Calculated properties

Crystal & Space group & System & Functional & Remark & Result \\
\hline
Si-I & - & defect pair of a substitutional carbon dopant and a single vacancy, total spin moment of 1 μB in the -1 charge state and 0 μB in the -2 charge state & r2SCAN & the spin is unsure; other motions may carry the capture; the carrier moves to other atoms on the way, and a lower barrier may exist; one charge would lose its carrier to a band; such barriers missed their lab check, and real ones can be far lower & Marcus barrier height for hole trapping at the defect with charge -2 0.36 eV \\
O_i in a-InGaZnO$_4$ (quench rate 270 K/ps) & - & at a site where it rests at charge 0 as a peroxide ion, with O bonded to Zn at 2.00 Å, In at 2.09 Å, and O bonded to In at 2.12 Å, Zn at 2.27 Å, Zn at 2.32 Å & HISS & a learned potential made the glass; not checked against measurements, and a related check on crystals missed; a single hole may be bound too weakly; one site in one model; includes a lasting rearrangement of the glass & (0/-1) defect level below the bottom of the conduction band 1.55 eV; (-1/-2) defect level below the bottom of the conduction band 1.36 eV; (0/-1) defect level above the top of the valence band 1.59 eV; (-1/-2) defect level above the top of the valence band 1.78 eV \\
Ruddlesden-Popper Sr3Ti2O7 & - & (001) film at -0.5% biaxial strain, space group I4/mmm, the ideal Ruddlesden-Popper cell's axes a ≤ b & PBEsol & the same calculation in PBEsol on the r2SCAN+rVV10 structure missed its lab check & ε$_∞$,aa 5.55; high-frequency relative permittivity ε$_∞$ in the b direction 5.55; high-frequency dielectric constant along c 5.25 \\
an O vacancy near the interface of amorphous HfO2 on amorphous InGaZnO4 & - & 5.2 Å into the amorphous InGaZnO4 from interface 2, at a site bonded to 1 Ga + 2 In, Fermi level at the VBM of amorphous InGaZnO4, against O2 molecules & r2SCAN & one site in one model; not checked against measurements & formation energy for a defect charge of 0 3.53 eV \\
hydroxylated monoclinic ZrO$_2$($\bar{1}$11) surface (4.5 bridging OH/nm²) & - & O atom (bonded to H and C, and to Zr of the surface; donating an H bond to O) of intact adsorbed acetylacetone (enol), at a coverage of 0.75/nm² & PBEsol ΔSCF on r2SCAN+rVV10 geometries & not checked against measurements; at best metastable, as a reacted form is lower; a bond of the surface opens & core-level O 1s binding-energy shift (relative to O bonded to H and C in gaseous Hacac) -1.04 eV \\
a-SiO$_2$ slab with 4.1 surface OH per nm² & - & reaction O-H* + MoO2Cl2 → O-MoO2Cl* + HCl at a full inhibitor layer of butylphosphonic acid (bound by BuPO3H2 + OH* → PC4H10O3* + H2O; 3.4 per nm²), 1.45 nm² periodic slab model & HSE06-D3(BJ)//r2SCAN+rVV10 & not checked against measurements; an unconfirmed saddle; one patch of a glass that a learned potential made; the slab has a lower form & transition-state energy relative to the separated reactants 1.29 eV; energy barrier with respect to the adsorbed state 2.13 eV \\
CHOH adsorbed on the Ir(211) surface & - & - & rev-vdW-DF2 & this method missed its lab check & E$_f$ [CH$_4$(g)/H$_2$O(g)/H$_2$(g) reference] 0.45 eV \\
free-standing 2H-MoTe$_2$ monolayer with an adsorbed Bi atom & - & - & HSE06 & such sites, shapes and spins missed their lab check & spin magnetic moment per supercell, charge state +1 2 μ_B; Bi–Te bond length to the nearest neighbor (q = +1) 2.87 Å; vertical height of Bi above the outermost atomic layer of the monolayer, charge state +1 2.71 Å; Bader net charge on bismuth in charge state +1 0.41 e; spin magnetic moment per supercell, charge state 0 3 μ_B; spin magnetic moment per supercell, charge state -1 0.0 μ_B \\
the reaction MoI4(g) + SiH4(g) → Mo(s) + SiI4(g) + 2 H2(g) & - & - & rev-vdW-DF2 & this method missed its lab check, putting depositions too far uphill & ΔE$_{elec}$ of reaction -1.72 eV; ΔG at 200 °C with each gas at 1 bar -2.10 eV; ΔG at 300 °C with each gas at 1 bar -2.17 eV; ΔG at 400 °C with each gas at 1 bar -2.24 eV \\
(201) twin boundary in C54 TiSi$_2$ & - & a shortest, c longest & RPBE & not checked against measurements & work of separation per unit area 2.26 J m⁻² \\
Si$_{30}$C$_{10}$O$_{55}$H$_{30}$ model of organosilicate glass (SiCOH) with a methyl-to-silicon ratio of 1:3 & - & reaction Si-O + HF → Si-F + H-O of one molecule with one Si-O bond, before reaction, molecule adjacent to a single bond of length 1.63 Å selected for low TS energy, target Si bound to 4 O, departing O bound to 2 Si with a bond angle of 127° & r2SCAN+rVV10 & the glass is a bond-switching model & QTAIM charge of the attacked Si center 3.26 e; AIM charge on the departing oxygen atom -1.64 e; Bader charge on the F atom of the molecule -0.79 e; Bader effective charge of the H atom that undergoes transfer 0.75 e \\
Rh(111) with an adatom & - & reaction Rh* + 2 HCl(g) + 2 PMe3(g) → RhCl2(PMe3)2(g) + H2(g) at the added Rh atom (originally bonded to 3 Rh), 1.55 nm² cell & RPBE//r2SCAN+rVV10 & not checked against measurements; its electronic state is in doubt; r2SCAN+rVV10's magnetism here may be an artefact & energy of the overall reaction per atom removed -2.38 eV \\
thermal ALD of NiSi2 on Si-terminated NiSi2(111) from Ni(Me-amd)2, then SiH3Cl & - & doses: 10 Pa for 2 s then 100 Pa for 10 s, with 5 s purges, Me-amd: N,N'-dimethylacetamidinate & a mean-field microkinetic model on r2SCAN+rVV10//rev-vdW-DF2 (worse than guessing on published processes) & this model missed its lab check; growth from the precursor alone may be false; the precursor already loosens a ligand as it lands; the model has no sink for the precursor's carbon, so any that stays limits growth; saturation is unsure, as dense layers rebuild the surface; self-limited growth, off the film's composition, with solid C favoured & net Ni atom uptake per ALD cycle at 300 °C 0.62 atoms/nm²; net Si atom uptake per ALD cycle at 300 °C 0.25 atoms/nm² \\
HF-induced aluminum–oxygen bond cleavage in [Al(OH)$_3$–OSi(OH)$_3$]⁻ (a molecular model of aluminum silicate) in aqueous medium & - & 3 additional explicit waters, etchant concentration 1 mol/L, via initial coordination of the entering group to the metal & r2SCAN-D4/SMD//B3LYP-D4 & this method missed its lab check; the metal has fewer neighbors than in many solids, so may react far more easily than its film; the metal may hold too few waters; ωB97M-V's barriers on metals are below measured ones; forms with a further bridge, which can be much lower, were left out & ΔG‡ at 25 °C (maximum rise in G from the reactants or any prior minimum) 54.8 kJ mol⁻¹; log10 k (Eyring, per bond, k in s⁻¹, 25 °C, 1 M etchant) 3.2 \\
the transition state of the gas-phase ligand exchange NbF5 + Si2H6 → NbHF4 + SiH3SiH2F & - & singlet path & ωB97X-D3(BJ) & - & Nb···F separation in the bond undergoing cleavage 2.07 Å; MBO of the breaking Nb–F bond 0.41; Si···H separation in the bond undergoing cleavage 1.70 Å; MBO of the breaking Si–H bond 0.42; Nb···H separation in the nascent bond 1.87 Å; Nb–H Mayer bond order (forming bond) 0.53 \\
the reaction cyclo[C(C(CH2)2)CCHC(CH3)CHCH]* → cyclo[C(C(CH)(CH2))CCHC(CH3)CHCH]* + H* on Ru(10-15) & - & - & RPBE//rev-vdW-DF2 & not checked against measurements & ΔE$_{rxn}$ (species adsorbed separately) -0.39 eV \\
GaAs & F-43m & under a constant hydrostatic pressure of 8 GPa, in tension along [100], other stresses relaxed, stress and strain counted from the hydrostatic state & r2SCAN & past the first instability in r2SCAN & frequency of the softest non-translational phonon mode in a small supercell under 27.5% tensile strain (negative values denote imaginary modes) 0.89 THz \\
oxygen vacancy near the a-Al$_2$O$_3$/a-InGa$_3$Zn$_2$O$_8$ interface & - & layer: amorphous InGa$_3$Zn$_2$O$_8$, distance from interface 2: 1.6 Å, bonded atoms: 1 Ga + 2 Zn, Fermi level: VBM of a-InGa$_3$Zn$_2$O$_8$, reference: O$_2$ molecules & HSE06 & one site in one model; includes a wider rearrangement of the stack; a lower structure may be missing; not checked against measurements & formation energy for a defect charge of +2 -3.63 eV \\
isolated neutral Co–Tc diatomic system & - & lowest state found, E(AB) − E(A) − E(B) & scalar-relativistic LDA & not checked against measurements & interatomic potential energy U(r) at r = 0.25 Å 11701.1 eV; interatomic potential energy U(r) at r = 0.3 Å 7506.8 eV; interatomic potential energy U(r) at r = 0.35 Å 5029.5 eV; interatomic potential energy U(r) at r = 0.4 Å 3495.3 eV; interatomic potential energy U(r) at r = 0.45 Å 2487.7 eV; interatomic potential energy U(r) at r = 0.5 Å 1819.1 eV \\
Hf$_{0.5}$Zr$_{0.5}$O$_2$ in the tetragonal P42/nmc structure with Al replacing 6.25% of the cations, charge-balanced by vacancies on 1.56% of the O sites & - & epitaxially strained to the (001) plane of the polar phase at 0% biaxial strain, in its own lowest-energy orientation, single Hf$_{15}$Zr$_{15}$Al$_2$O$_{63}$ SQS & LDA & not checked against measurements; the tetragonal cell is distorted, and is tetragonal only on average & min(a$_{pc}$, b$_{pc}$, c$_{pc}$) 4.977 Å; intermediate pseudocubic lattice constant 5.012 Å; largest of the three pseudocubic cell lengths 5.179 Å \\
gaseous GaEt2 & - & name: diethylgallium & ωB97M-V without VV10//ωB97X-D3(BJ) & not checked against measurements & static electronic polarizability (α$_{xx}$ + α$_{yy}$ + α$_{zz}$)/3 13.9 Å3 \\
gaseous BaCl2 & - & name: barium dichloride & ωB97X-D3(BJ) & - & Ba(center)–Cl(ligand) distance 2.706 Å; Cl–Ba–Cl angle 130 degrees \\
monoclinic HfO$_2$ & P2$_1$/c & hafnium-site technetium, total spin moment of 3 μB in the 0 charge state and 2 μB in the -1 charge state & r2SCAN & such barriers missed their lab check, and real ones can be far lower & classical activation energy for electron capture at charge 0, from the CC diagram 0.09 eV; non-radiative electron-capture barrier by Marcus theory, starting from charge state 0 0.08 eV \\
unsupported 5-cation-layer slab model of the (0001) surface of α-Al$_2$O$_3$ (corundum, R$\bar{3}$c) & - & indices defined for lattice constants 4.8, 4.8, 13.0 Å, nothing adsorbed & r2SCAN+rVV10 & the same calculation in HSE06 missed its lab check; the k-mesh can miss a band edge & ionization energy (IE) from the bulk VBM to the mean vacuum level of the two faces 6.81 eV \\
gaseous TeF2 & - & name: tellurium difluoride & B2GP-PLYP-D3(BJ)//ωB97X-D3(BJ) & - & EA_adiab 2.28 eV \\
Si0.5Ge0.5(100), with OH on each dimer's Si and H on its Ge, on alternate sides of the row, after replacing 0.8 OH per nm² by Cl & - & in-plane supercell area: 1.23 nm2 & r2SCAN+rVV10 & one random arrangement of the alloy; this method missed its lab check on level shifts & shift of the vacuum level from the unmodified surface, relative to the potential deep in the slab 0.54 eV \\
CH3N(C)CH2CNCH adsorbed on Co(0001) & - & - & rev-vdW-DF2 & - & shortest adsorbate-to-substrate C–Co bond distance 1.83 Å; shortest adsorbate-to-substrate N–Co bond distance 2.20 Å; largest C-N bond length inside the adsorbate 1.46 Å; d(C–C) in the adsorbate 1.52 Å; d(C–H) in the adsorbate 1.14 Å \\
substitutional Ni on the Ru site at the Σ5(310)[001] symmetric tilt grain boundary of CsCl-type RuAl & - & solute coverage of 1.18 nm⁻² & PBEsol & not checked against measurements; the solute's site lies off the boundary plane & segregation energy at the most favourable site relative to the corresponding bulk RuAl site, negative if bound 0.15 eV \\
tetragonal GeO$_2$ & - & germanium-site yttrium, defects of charge -1 at 1×10²⁰ cm⁻³, no scattering by free electrons or holes, mean over crystal directions & PBEsol (partly with r2SCAN force constants) + T-matrix and Boltzmann transport & the same calculation in r2SCAN missed its lab check on dopants that give free carriers; rough, as an atom is too loosely held to be harmonic & κ$_L$ (300 K, defect mass perturbation only) 44.4 W/m·K \\
amorphous mixed oxide of indium, gallium and zinc in the atomic proportions 3:1:1 & - & O atom (bonded to 2 In and 2 Zn; 2.65 Å from the defect) at an O vacancy (charge 0; the missing O was bonded to 2 In and 1 Zn; nearest metals In at 1.7 Å, Zn at 1.8 Å, In at 1.9 Å, In at 3.3 Å and Zn at 3.3 Å) & r2SCAN & such values missed their lab check; a learned potential made the glass; it may ionize in a larger cell; includes a lasting rearrangement of the glass & nuclear quadrupole coupling constant C_Q of ¹⁷O -2.80 MHz; EFG asymmetry parameter η 0.69 \\
amorphous SiOCN with 11% H (modelled as Si40O40N18C10H14) & - & reaction Si-N + H2 → Si-H + H-N of one molecule with one Si-N bond, at one 1.77 Å bond picked as typical, with the attacked Si bonded to 1 O, 2 N and 1 C, and the leaving N to 3 Si at angles of 107° and 122° to the bond, with the molecule beside it, before it reacts & r2SCAN+rVV10 & the glass is a bond-switching model & QTAIM charge of the attacked Si center 3.03 e; AIM charge on the departing nitrogen atom -2.30 e; partial charge (Bader) on the attacking H of the molecule -0.07 e; Bader effective charge of the H atom that undergoes transfer 0.05 e \\
Au5Sn & R32 & r2SCAN structure & r2SCAN + spin-orbit coupling + Boltzmann transport with a constant mean free path & not checked against measurements & transverse orbital magnetoresistance Δρ/ρ at Bλ = 100 T nm (averaged over three axes) 2.1 %; transverse orbital magnetoresistance Δρ/ρ at Bλ = 1000 T nm (averaged over three axes) 51 %; longitudinal orbital MR ratio [ρ(B) − ρ(0)]/ρ(0) at Bℓ = 100 T nm, three-axis mean 1.2 %; longitudinal orbital MR ratio [ρ(B) − ρ(0)]/ρ(0) at Bℓ = 1000 T nm, three-axis mean 32 % \\